First-principles data

The Ga-Ni pair (Ga_Si–Ni_i) in silicon (Si) (charge 0, spin 1/2, about Cs symmetry, nucleus: Si with 4 Si at 2.34 to 2.46 Å and 1 Ni at 2.36 Å, 2.36 Å from the atom with the most spin, mean of 2 alike) was studied in DD-PBE0 on HSE06 geometries (remark: the isotropic part lacks core polarization), where its Fermi-contact hyperfine coupling a for silicon-29 equals 10.5 MHz and its ²⁹Si anisotropic hyperfine parameter b (with A∥ = a + 2b) equals 1.08 MHz. Within ωB97X-D3(BJ), the gas-phase proton-transfer reaction ZrCl3F + HF → ZrCl2F2 + HCl is found to have a change in entropy from reactants to products at 298 K and 1 bar of 6.7 J/(mol K) and a zero-point energy correction to the reaction enthalpy of -4.5 kJ/mol. Within r2SCAN on HSE06 geometries, Na on Al's site in wurtzite AlN (P63mc) (charge 0, spin 1, about Cs symmetry, nucleus: Al with 4 N at 1.87 to 1.89 Å, 1.89 Å from the atom with the most spin, mean of 2 alike) (remark: the isotropic part lacks core polarization) is found to have an isotropic component of the aluminum-27 hyperfine interaction of -13.4 MHz and a b(²⁷Al) = (A_∥ − A_iso)/2 of 0.35 MHz. An H atom (neighbours In at 1.76 Å (which has 5 O), In at 2.43 Å (6 O); nearest O at 2.41 and 2.65 Å) at an O vacancy holding one H (charge -1; as H on metal; the missing O was bonded to 2 In and 1 Ga; nearest metals In at 1.6 Å, Ga at 1.8 Å, In at 2.2 Å, In at 3.5 Å and In at 3.5 Å) in amorphous In-Ga oxide (In:Ga = 2:1) was studied in HSE06 on r2SCAN geometries (remark: such values missed their lab check, which had only other elements; a learned potential made the glass; it may ionize in a larger cell; metals trap two of the electrons, and in HSE06 such forms are almost never as stable as charge +1), where its ²H quadrupole coupling C_Q (eQV_zz/h) equals 0.049 MHz and its asymmetry parameter η of the electric field gradient tensor equals 0.10. the reaction Ti(CH3NCH2)(N(CH3)2)2(Cp)* → Ti(N(CH3)2)2(Cp)* + CH3NCH2* on Si-terminated TiSi(210) (axes b < c < a) was studied in RPBE//rev-vdW-DF2 (remark: the barrier may be too low, as DFT didn't follow the whole path), where its energy barrier for the surface reaction from the adsorbed initial state equals 0.09 eV. Zr on La's site next to a vacancy of O in hexagonal La2O3 (P-3m1) (charge -2, spin 3/2, on the O site with 4 La at a mean 2.39 Å, about C3v symmetry, nucleus: O with 5 La at 2.44 to 2.80 Å, 5.24 Å from the atom with the most spin, mean of 3 alike) was studied in HSE06, where its isotropic hyperfine parameter a for ¹⁷O equals 0.99 MHz, its A_dip(¹⁷O) (A∥ = A_iso + 2A_dip) equals 0.15 MHz, its C_Q(¹⁷O) equals 0.89 MHz, its η_Q equals 0.22, its Voronoi spin population of the atom equals -0.004 electrons and its integrated p spin density inside the atomic PAW sphere equals -0.003 electrons. Within r2SCAN+rVV10, the (2×1)-reconstructed Si0.5Ge0.5(100) surface with every dimer atom capped by a single Cl, after adsorbing 13.1 × 10¹⁴ O atoms/cm² (1.23 nm² surface cell) (remark: a rebuilt layer, which a real surface needn't reach; one random arrangement of the alloy) is found to have a mean Bader charge before the modification, lifted surface Ge bonded to 1 O of the added atoms of 0.08 e. Within r2SCAN, bulk diffusion of S in Ru (remark: this method missed its lab check) is found to have a Q (formation + migration) of 2.99 eV. a free-standing (111) slab of polar orthorhombic (Pca21) ZrO2 with 6 cation layers (P along c, 1 × (+OH⁻ positive face, +H⁺ negative face), 2 La-for-Zr substitution and 1 V_O per 46 Å² surface cell, dopants in the inner middle layers) was studied in r2SCAN+rVV10 (remark: not checked against measurements; the doped film is only metastable; sensitive to the arrangement of H; the k-mesh can miss a band edge), where its ionization energy at the positive polar face equals 6.53 eV, its VBM depth below the vacuum level of the negative polar face equals 5.78 eV, its depth of the conduction band minimum below the vacuum level of the positive polar face equals 2.90 eV, its EA (negative polar face) equals 2.15 eV and its calculated band gap (counting any surface states) equals 3.63 eV. Within rev-vdW-DF2, an ordered monolayer of the thiol C11H24S (R-SH → RS* + H*, R = undecyl, H* on a surface anion) on clean rutile SnO2 (110) surface (Γ = 2.33 molecules nm⁻², 1/cell) (remark: not checked against measurements; sensitive to the slab's thickness) is found to have an energy change per molecule on reaction of the gas with the uncoated surface (negative if energy is released) of -2.78 eV and an areal reaction energy ΔE/A (uncoated surface and gas as reference, ΔE < 0 favorable) of -6.5 eV/nm². The recoil ejection of Si(OH) from the surface of α-quartz SiO2(10-10) with 7.6 vicinal silanols per nm² (kick along the outward normal to the group Si(OH) as a whole, which has 3 Si-O bonds to the surface and whose Si lies 1.35 Å below the highest atom, 1.31 nm² cell at 0 K, one trajectory after a recoil of 26.13 eV, the departing fragment being the kicked atoms with any ligands that hung on them, less any that have broken away) was studied in r2SCAN molecular dynamics, where its greatest force pulling the departing fragment back equals 10.73 eV/Å and its Δz of the departing fragment at the maximum restoring force equals 1.03 Å. Within PBEsol, vanadium and nitrogen co-doped monoclinic ZrO2 (P21/c) with cation-site and anion-site dopant fractions of 6.25% and 3.12% respectively (no applied stress, one SQS realization with cell contents Zr30V2O62N2) is found to have a direction-averaged clamped-strain static permittivity of 21.5, a smallest principal static relative permittivity, strain-clamped of 18.4, an intermediate principal value of the clamped static dielectric tensor of 23.0 and a largest eigenvalue of the static dielectric tensor at fixed strain of 23.2. Within r2SCAN, a Pd-for-Hf substitution in HZO (HfZrO4) (P-1, triclinic) (ordered phase of the alloy) is found to have a Pd–O nearest-neighbour bond length for charge -2 of 1.97 Å, a distance of the Pd atom from the lattice site, charge -2 of 0.79 Å, a Pd–O nearest-neighbour bond length for charge -3 of 2.06 Å, a distance of the Pd atom from the lattice site, charge -3 of 0.79 Å, a Pd–O nearest-neighbour bond length for charge -4 of 1.96 Å and a distance of the Pd atom from the lattice site, charge -4 of 1.28 Å. Within G0W0@ωB97X-D3(BJ)//ωB97X-D3(BJ), gaseous GeBr2I (name: dibromoiodogermyl radical) (remark: not checked against measurements) is found to have an electron binding energy of occupied level 7, numbered downward from the highest with degenerate levels taken together of 11.8 eV, an electron binding energy of occupied level 8, numbered downward from the highest with degenerate levels taken together of 12.2 eV, an electron binding energy of occupied level 9, numbered downward from the highest with degenerate levels taken together of 12.6 eV, an electron binding energy of occupied level 10, numbered downward from the highest with degenerate levels taken together of 12.8 eV, an electron binding energy of occupied level 11, numbered downward from the highest with degenerate levels taken together of 12.9 eV and an electron binding energy of occupied level 12, numbered downward from the highest with degenerate levels taken together of 13.2 eV. Within PBEsol at r2SCAN's lattice, the N-N pair (N_O–N_O) in baddeleyite (zirconia) (net charge +1, oxygen site of coordination number 3, defect symmetry C1) is found to have a d(N–N) at the defect of 1.341 Å. Within r2SCAN on HSE06 geometries, the Mg-Mg pair (Mg_Al–Mg_Al) in θ-alumina (C2/m, monoclinic) (charge 0, spin 1, on the Al site with 6 O at a mean 1.93 Å and the Al site with 6 O at a mean 1.93 Å, about Ci symmetry, nucleus: Mg with 6 O at 1.96 to 2.13 Å, part of the defect, 2.13 Å from the atom with the most spin, mean of 2 alike) is found to have a Voronoi spin population of the atom of -0.004 electrons. An O atom (bonded to 2 In and 1 Ga; 2.95 Å from the defect) at an O vacancy holding one H (charge -1; as H on metal; the missing O was bonded to 2 In, 1 Ga and 1 Zn; nearest metals In at 1.8 Å, In at 2.2 Å, Ga at 2.4 Å, Zn at 2.8 Å and Zn at 3.4 Å) in amorphous InGaZnO_x (In/Ga/Zn molar ratio 2/1/3) was studied in r2SCAN (remark: such values missed their lab check; a learned potential made the glass; it may ionize in a larger cell; metals trap two of the electrons, and in HSE06 such forms are almost never as stable as charge +1; includes a lasting rearrangement of the glass; the sign means little, as η is near 1), where its electric quadrupole coupling constant C_Q of the O-17 nucleus equals 4.74 MHz and its asymmetry parameter η of the electric field gradient tensor equals 0.92. H solute atom at the [1-10]-axis Σ11 symmetric tilt CSL boundary on the (332) plane of fcc Cu (1.20 nm² per solute atom) was studied in r2SCAN (remark: only its sign was checked against measurements), where its change in ideal work of separation per segregant atom, Rice-Wang thermodynamic model, segregant remaining at its as-fractured site (negative if embrittling) equals -0.55 eV and its change in work of separation per area, solute retained at the site exposed by cleavage equals -0.07 J/m². the elementary step CH2N* → HCN* + H* on the Si-terminated (110) surface of Mo3Si at a preadsorbed Si coverage of 17.7 nm⁻² (surface cell area 1.35 nm²) was studied in optB88-vdW//rev-vdW-DF2 (remark: the same calculation in rev-vdW-DF2 missed its lab check on clean surfaces' barriers; the surface itself rearranges; the layer rearranges into a lower form than its reference; the search may have missed a lower arrangement of the layer), where its reverse barrier referenced to the products adsorbed separately equals 1.01 eV. gaseous NbCl5(NMe3) (name: pentachloro(trimethylamine)niobium) was studied in binary-encounter-Bethe (BEB) theory on Hartree-Fock orbitals with an ωB97M-V threshold (remark: not checked against measurements), where its peak electron-impact TICS equals 28.4 Å² and its electron impact energy at maximum σ_ion equals 75 eV. Within RPBE//r2SCAN+rVV10, the reaction W(CO)6 → W(CO)5* + CO* (dissociative adsorption) on clean Ir(111) (1.02 nm² surface cell) (remark: not checked against measurements) is found to have a reaction energy at the most stable site found, from separated reactants to product of -1.27 eV. The reaction N(g) → N(surface) on bare Rh(111) following nitrogen adsorption, 8.0 × 10¹⁴ cm⁻² N added (0.75 nm² surface cell) was studied in r2SCAN+rVV10 (remark: this method missed its lab check; r2SCAN+rVV10's magnetism here may be an artefact), where its mean differential reaction energy over the range from zero to this coverage equals -4.89 eV. An O atom (neighbours Zn at 1.90 Å (which has 3 O), Zn at 1.93 Å (3 O), Zn at 1.95 Å (5 O), Zn at 2.04 Å (5 O)) in amorphous ternary oxide containing gallium and zinc in a mole ratio of 1 to 5 (defect-free, melt-quenched sample 2, broadened by 1 eV, energy scale aligned to the experimental peak of ZnO) was studied in r2SCAN with a full core hole (remark: not checked against measurements; a learned potential made the glass), where its σ_peak (O K-edge absorption, 1st of 4 peaks) equals 0.84 Mb, its cross section at the 2nd of 4 maxima in the O K-edge NEXAFS equals 0.98 Mb, its maximum cross-section of the 3rd of 4 peaks in the O K-edge absorption spectrum equals 0.55 Mb and its maximum cross-section of the 4th of 4 peaks in the O K-edge absorption spectrum equals 0.40 Mb. Within r2SCAN+rVV10, a Ta atom (bonded to 5 N, and to N of the surface) of intact adsorbed Ta(NMe2)5 on bare β-Si3N4 (0001) surface (at a coverage of 0.67/nm²) (remark: the surface is metastable, as it has a lower form; at best metastable, as a reacted form is lower) is found to have a shortest Ta–N bond length of 2.02 Å, a length of the longest tantalum–nitrogen bond of 2.38 Å, an interatomic distance of the Ta-N bond (adsorbate to substrate) of 2.19 Å and a vertical distance above the highest heavy atom of the adsorbate-free surface of 2.1 Å. Within rev-vdW-DF2//r2SCAN+rVV10, the reaction OH* + H2S → SH* + H2O (surface group's replacement) on bixbyite In2O3(111) ALD starting surface with 3.4 bridging hydroxyls (OH) per nm² (1.78 nm² surface cell) (remark: not checked against measurements; a barrierless path may exist; the product isn't quite the equation's; the saddle may be that of another motion) is found to have an E_a (relative to an intermediate) of 0.14 eV, an E_TS − E(separated reactants) of -0.47 eV, a barrier for the back reaction out of an intermediate of 0.51 eV and an effective energy barrier including the desorption step (largest climb from any state to any later state) of 0.41 eV. Within RPBE//rev-vdW-DF2, atomic O adsorbed on Ni-terminated δ-Ni2Si(100) (axes b < a < c) precovered with 13.4 Si per nm² (1.05 nm² cell) (remark: the same calculation in rev-vdW-DF2 missed its lab check on clean surfaces) is found to have a formation energy (reference species: H2O(g), H2(g)) of -1.07 eV and a shift in adsorption energy vs. the clean surface (positive if weaker) of -1.12 eV. Interstitial Ca in Si2N2O (Cmc21) (in the lowest form on its migration path) was studied in PBEsol (remark: not checked against measurements), where its relaxation volume in charge state +2 with the Fermi level at the valence band maximum equals -0.8 Å^3 and its relaxation volume at charge +2, Fermi level at the bottom of the conduction band equals 20.0 Å^3. gaseous Al2(C8H15N2)2(Et)4 (C8H15N2 has SMILES CCC(C)N=C1CCC[N-]1) (from the crystal with space group P21/c, 2 formula units per primitive cell) was studied in rev-vdW-DF2, where its lowest harmonic vibrational wavenumber equals 33 cm⁻¹. Within r2SCAN+rVV10 on rev-vdW-DF2 geometries, an ordered monolayer of the carboxylic acid C11H5F17O2 (R-COOH → RCOO* + ½ H2, R = 1H,1H,2H,2H-perfluorodecyl) on bare CoSi2(111), ending in a Si-Co-Si trilayer (Γ = 3.28 molecules nm⁻², 2/cell) (remark: not checked against measurements) is found to have an energy change per molecule on reaction of the gas with the uncoated surface (negative if energy is released) of -2.05 eV and a bare-substrate work function of 5.34 eV. Within r2SCAN, the 14 Ga atoms in amorphous InGaZnO_x (In/Ga/Zn molar ratio 2/1/2) (non-defective cell, melt-quench realization 6) (remark: such values missed their lab check; a learned potential made the glass) is found to have an overall mean magnitude of the ⁷¹Ga NMR quadrupolar coupling C_Q of 18.4 MHz, a magnitude of the ⁷¹Ga quadrupole coupling constant C_Q averaged over the 9 atoms with 4 O nearest neighbors of 16.5 MHz and a magnitude of the ⁷¹Ga quadrupole coupling constant C_Q averaged over the 5 atoms with 5 O nearest neighbors of 21.8 MHz. A loss peak (mostly the umbrella of CH3 bonded to Sn) in the infrared difference spectrum (after less before, reacting groups only, field normal to the surface, 20 cm-1 line width) of the step O-SnMe3* + H2O → O-SnMe2(OH)* + CH4 (earlier: SnMe4 binds at O-H and loses Me as CH4) on OH-terminated amorphous InGaZnO4 (6.9 OH nm⁻²) (cell area 1.2 nm²) was studied in r2SCAN+rVV10 (remark: such values missed their lab check in r2SCAN+rVV10; one small patch, and a learned potential made the glass; the product may have lower forms), where its ω_harm equals 1207 cm⁻¹. Within r2SCAN, a Zn atom (bonded to 4 O at 1.91 to 2.02 Å) in amorphous In-Ga-Zn oxide (In:Ga:Zn = 1:1:4) (defect-free, quenched sample 6) (remark: such values missed their lab check; a learned potential made the glass; the sign means little, as η is near 1) is found to have a C_Q(⁶⁷Zn) of -19.4 MHz and an asymmetry parameter η of the electric field gradient tensor of 0.91.